DFT results

| Crystal | Symmetry | System | Theory | Remark | Result | expt. |
|---|---|---|---|---|---|---|
| Sb2Ga2STeSe4 | Cm | - | rev-vdW-DF2 | doubtful: the cell and its end members may not have kept one structure | energy of mixing from Sb2Ga2SSe5 and Sb2Ga2STe5 in the Cm structure 6.608 meV/atom | - |
| In3GaBi4 | P-43m | Ge substituting for Ga, 1 in 4 | SG4 | doubtful: it includes the strain energy of another functional's geometry | substitution energy 0.3 eV | - |
| Ti2Rh | I4/mmm | (110) surface, 4.3 Å film | r²SCAN+D3(BJ)-ATM | - | calculated band gap 0.0 eV | bulk Ti2Rh (phase not stated): band gap 0 eV (a metal, no gap) |
| Ag21AlSn2 | Immm | - | MACE-MPA-0 (machine-learned potential) | - | shear modulus (Hill average) 20.63 GPa; Young's modulus (Hill average) 56.67 GPa; highest zone-centre vibration of the computed cell 172.2 cm⁻¹; energy of mixing from Ag7Al and Ag7Sn in the Fm-3m structure -3.216 meV/atom; Poisson's ratio (Hill average) 0.373; longitudinal speed of sound in a polycrystal 3.269 km/s | - |
| Fe4Ni3Pd2Pt | P4mm | (110) surface, 3.7 Å thin film | HSE06 | - | density of states within about 0.2 eV of the Fermi level 0.253 states/eV per atom; spin polarisation near the Fermi level -23.32 %; largest spin moment on one atom 3.473 μB | - |
| AuFePt2 | R-3m | (11-20) surface, 5.5 Å thin film | HSE12s | - | net magnetic moment 1.0 μB/atom | - |
| SrPtZn | - | (10-10) film, about 12 Å thick (on the ordered crystal's own axes), with Ba for the outermost Sr | PBEsol | - | work function 2.1 eV | - |
| MgCd5ZnTe7 | R3m | neutral Te vacancy (site 7 of 7), 42-atom cell, from the pure elements | LDA | doubtful: it includes the strain energy of another functional's geometry | formation energy 3.2 eV | - |
| RhPd3As8 | R-3 | - | r²SCAN-L | - | density of states within about 0.4 eV of the Fermi level 0.342 states/eV per atom | - |
| CuPt7 | Fm-3m | Bi_Cu defect, 1/4 substitution | MS1 | doubtful: it includes the strain energy of another functional's geometry | substitution energy 0.8 eV | - |
| CdHg7S3Te5 | P1 | neutral S vacancy (site 2 of 3), 32-atom cell | r2SCAN | doubtful: a label or description may not fit the structure that was computed | mean outward shift of the defect site's first shell of neighbours -0.099 Å | - |
| CuMo2Ru | P4mm | - | PBEsol | - | bulk modulus 264 GPa | - |